First-principles data

Calculations on a two-dimensional structure of tantalum ditelluride (biaxial strain ε∥ = +3%) with LDA yield a WF of 5.29 eV. With PBEsol, we obtain for a two-dimensional structure of NiPd5Br2 a WF of 5.03 eV. Calculations on a two-dimensional structure of GeGa2Te4 with PBEsol (remark: doubtful) yield a WF of 4.99 eV. Calculations on a two-dimensional structure of GeBi2Se2Te2 (uniaxial ΔL/L0 = -2% along the in-plane direction orthogonal to a shortest lattice vector) with PBE (remark: doubtful) yield a WF of 4.40 eV. With LDA, we obtain for a sheet of VOCl a WF of 5.35 eV. With r2SCAN, we obtain for a two-dimensional structure of TaMoS4 a WF of 6.10 eV. Calculations on a two-dimensional structure of copper(II) sulfide with HSE06 (remark: doubtful: this k-mesh is coarse for a metal) yield a WF of 6.32 eV. Calculations on a two-dimensional structure of ScNbSe6 (with the lattice vectors of LuNbSe6) with PBEsol (remark: doubtful) yield a WF of 5.52 eV. Calculations on a sheet of VMo2S6 (on the lattice of VSn2S6) with PBE yield a WF of 5.84 eV. Calculations on a two-dimensional structure of titanium diselenide with r2SCAN yield a WF of 5.40 eV. Calculations on a two-dimensional structure of BiNbSe4 (uniaxial ΔL/L0 = +1.5% along the in-plane direction orthogonal to a shortest lattice vector) with HSEsol yield a WF of 5.75 eV. Calculations on a two-dimensional structure of NbWSe4 (with the lattice vectors of NbWS4) with PBE yield a WF of 5.38 eV.